Crystal	Space group	Case	Method	Theoretical E_g [eV]	experiment
MoIr	R-3m	(10-10) surface, 3.9 Å film	revPBE	0.0	bulk MoIr (Pmma): band gap 0 eV (a metal, no gap)
beta-aluminum titanate	-	-	DFT-r2SCAN	3.5	-